gaseous SiMe(OEt)2, name: diethoxo(methyl)silicon | G0W0@ωB97X-D3(BJ)//ωB97X-D3(BJ) (remark: not checked against measurements) | IE of occupied level 7, numbered from the top with degenerate levels merged 11.9 eV | IE of occupied level 8, numbered from the top with degenerate levels merged 12.1 eV | IE of occupied level 9, numbered from the top with degenerate levels merged 12.5 eV | IE of occupied level 10, numbered from the top with degenerate levels merged 13.4 eV | IE of occupied level 11, numbered from the top with degenerate levels merged 13.7 eV | IE of occupied level 12, numbered from the top with degenerate levels merged 14.0 eV
HfZrO4 (Pc), interstitial H next to interstitial H, polar orthorhombic phase, Hf and Zr in alternate (001) planes, charge -2, C1 symmetry, local vibrational mode: the 6th highest of 6, shared by the defect's H and H | r2SCAN | fraction of the mode's kinetic energy on the defect H atom that is closer to its nearest Zr 0.62 | proportion of the vibrational mode's kinetic energy carried by the defect H with the larger separation from its closest Zr 0.25 | fraction of the mode's kinetic energy on one O atom 2.25 Å from the defect H atom 0.03
clean Ge(001)-2×1, band of the scissor of SiH2 bonded to C and Ge (one mode per cell) at the reacting site after the step SiH3CH3(g) → SiH2CH3* + H* (at the two atoms of one dimer (bare Ge and bare Ge)), 2.6 nm² cell | r²SCAN+rVV10 (remark: the product may have lower forms) | harmonic wavenumber 936 cm^-1 | harmonic frequency of the deuterated isotopologue (D replacing H) 688 cm^-1
Si–N bond cleavage in the silicon nitride cluster model Si(OH)2F-NHSiH3 by two HF molecules in aqueous solution, 3 further explicit waters, etchant at 1 mol/L, its parts already together, associative path | DLPNO-CCSD(T)/CBS//B3LYP-D4 plus ωB97M-V/SMD solvation (remark: this method missed its lab check; the change with temperature is unreliable; ωB97M-V's Si-N barriers are far below those from measured etch rates) | log10(k_Eyring/s⁻¹) per bond at 80 °C with 1 mol/L pre-associated etchant 4.6
aqueous cleavage of the Sn-O bond of Sn(OH)3-OGa(OH)2(H2O) (a cluster model of an oxide of In, Ga, Zn or Sn, such as IGZO or ITO) by oxalic acid, 3 further explicit waters, etchant at 1 mol/L, a path on which the metal first binds the new group | ωB97M-V/SMD//B3LYP-D4 (remark: this method missed its lab check; includes the metal's uptake of water; the metal may hold too few waters; forms with a further bridge, which can be much lower, were left out) | free energy of the pre-reaction complex with respect to the isolated reactants at 25 °C -80.9 kJ mol⁻¹ | Gibbs free energy change at 25 °C from the separated reactants to transition state 1 (Sn-O bond-forming step) -61.6 kJ mol⁻¹ | Gibbs energy at 25 °C of the second transition state, where the tin–oxygen bond forms, referenced to infinitely separated reactants -72.6 kJ mol⁻¹ | ΔG(separated reactants → Int2) at 25 °C, with the bond still intact and a new ligand other than water on the metal -135.9 kJ mol⁻¹ | Gibbs energy ΔG of the post-reactive complex relative to the reactants at infinite separation (25 °C) -107.5 kJ mol⁻¹
GaAs(110) clean surface, reaction PH3(g) → PH2* + H* (dissociative adsorption; PH2 goes to the Ga atom and H to the As atom) at two top atoms that face each other across a trough (bare Ga and bare As), 1.35 nm² cell | r²SCAN+rVV10 | transition-state interatomic distance of the P–Ga bond made in the reaction 2.38 Å | transition-state interatomic distance of the H–As bond made in the reaction 1.66 Å | d(P–H) at the TS (bond cleaved) 1.98 Å | lower bound on the size of the imaginary frequency along the reaction coordinate at the TS 389 cm^-1
bare AlN(10-10) surface, ordered monolayer of the thiol C6H5F9S (R-SH → RS* + H*, R = 1H,1H,2H,2H-perfluorohexyl, H* on a surface anion) | optB88-vdW on rev-vdW-DF2 geometries (remark: not checked against measurements; a small difference, which magnifies errors) | ΔE per added molecule (2.16 → 2.59 molecules/nm², ΔE < 0 favorable) -3.4 eV | ΔE per added molecule (2.59 → 3.24 molecules/nm², ΔE < 0 favorable) -3.9 eV
4H-silicon carbide, substitutional magnesium on the silicon site next to substitutional vanadium on the silicon site, 4H polytype, charge 0, spin 1/2, on the hexagonal site of Si and the quasi-cubic site of Si, about C1 symmetry, nucleus: V with 4 C at 1.82 to 1.94 Å, part of the defect, 4.98 Å from the atom with the most spin | HSE06 (remark: transition-metal guests' couplings missed their lab check) | principal ⁵¹V hyperfine coupling constant of smallest magnitude 0.65 MHz | intermediate-magnitude principal value of the ⁵¹V hyperfine tensor 1.99 MHz | A(⁵¹V) principal value (largest in magnitude) 3.31 MHz | core-electron contribution to the ⁵¹V Fermi contact coupling -0.31 MHz
gas-phase abstraction Cu(dmap)2 + OH → Cu(CH3N(CH3)CH2C(CH3)O)(dmap) + H2O, dmap: 1-dimethylamino-2-propoxide | transition-state theory with Eckart tunneling on ωB97M-V//ωB97X-D3(BJ) (remark: not checked against measurements; spin-contaminated; overstated, as the saddle lies below the reactants) | decadic logarithm of the reaction rate constant in cm³ per molecule per second at 100 °C in the high-pressure limit -9.7 | decadic logarithm of the reaction rate constant in cm³ per molecule per second at 200 °C in the high-pressure limit -10.4 | decadic logarithm of the reaction rate constant in cm³ per molecule per second at 300 °C in the high-pressure limit -10.9 | decadic logarithm of the reaction rate constant in cm³ per molecule per second at 400 °C in the high-pressure limit -11.3
pristine m-HfO2(001), ordered monolayer of the phosphonic acid C11H26NO3P (R-PO(OH)2 → RPO3H* + H*, R = 11-aminoundecyl, H* on a surface anion), 3.79 molecules per nm², 1 per cell | r²SCAN+rVV10 on rev-vdW-DF2 geometries (remark: not checked against measurements; the surface may rebuild to a lower form) | average reaction energy per adsorbate (uncoated surface and gas as reference, negative = favourable) -4.78 eV
CH3CH2CH2CH3* → CH3CH2CH2CH2* + H* on Si-terminated TiSi(210) (b < c < a) | RPBE//rev-vdW-DF2 (remark: the reactant is unbound in this method, so this means little) | activation energy from the adsorbed reactant 1.41 eV
InGaZnO4 in the amorphous state, Zn atom (neighbours O at 1.90, 1.99 and 2.12 Å; H at 1.76 Å; nearest metal Ga at 2.86 Å; 1.76 Å from the defect) at an O vacancy holding one H (charge 0; as H on metal; the missing O was bonded to 1 Ga and 2 Zn; nearest metals Ga at 1.9 Å, Zn at 1.9 Å, Zn at 2.2 Å, Zn at 3.4 Å and Ga at 3.8 Å) | r2SCAN (remark: not checked against measurements; a learned potential made the glass; it may ionize in a larger cell; the isotropic part lacks core polarization; this form is never the stable one in HSE06) | A_iso(⁶⁷Zn) 35.0 MHz | ⁶⁷Zn hyperfine principal value (smallest in magnitude) 32.1 MHz | intermediate-magnitude ⁶⁷Zn A-tensor principal component 33.7 MHz | principal value of A(⁶⁷Zn) with the largest magnitude 39.3 MHz
aqueous H2O2 with HCl oxidizing the Ge-Ge bond of the germanium model cluster Ge(GeH3)3-GeH3, 3 further explicit waters, etchant at 1 mol/L, its parts already together, one-step oxidation | ωB97M-V/C-PCM//B3LYP-D4 (remark: this method missed its lab check; probably too high, as this functional overestimates saddles with a long O-O bond) | G_TS − G_reactants (separated reactants) for making 2 Ge-O bonds and breaking Ge-Ge and O-O, at 25 °C 153.5 kJ mol⁻¹
hexagonal La2O3(0001) hydroxylated to 10.0 OH groups/nm², surface O atom (bonded to H and 3 La, and to Mo of the adsorbate; donating an H bond to Cl; 0.1 Å below the adsorbate-free surface's top heavy atom) beside intact adsorbed MoO2Cl2, coverage 0.83 per nm² | r²SCAN ΔSCF on r²SCAN+rVV10 geometries (remark: its lab check passed, but had no case like this; one of several forms of this termination; the surface is metastable, as it has a lower form; partly dissociated, with a bond stretched by over 18%; a bond of the surface opens; a little less sure, as it converged slowly) | O 1s core ionization energy (relative to the vacuum level of the surface with no adsorbate, calibrated using one experimental peak) 534.54 eV
5-layer stack of BN in Ab Bc Ab Ba Ab stacking, sites lettered from the bottom, anions in capitals | optB86b-vdW (remark: not checked against measurements; this method probably binds layers somewhat too strongly) | interlayer binding energy per unit area per interface 25.46 meV/Å^2
reaction SiH3N(CH3)2* → N(CH3)2* + SiH3* on Si-terminated tetragonal WSi2(112) precovered with 9.6 CO per nm², 1.24 nm² cell | rev-vdW-DF2 (remark: this method missed its lab check on clean surfaces' barriers; the layer has a lower arrangement that the search missed; the surface itself rearranges; counts from the reactant's rearranged layer; the top may be too high, as its layer is in a higher form than the reactant's; the search may have missed a lower arrangement of the layer; may include a further rebuilding of the surface; the layer is metastable) | TS energy vs. gas-phase reactant 0.74 eV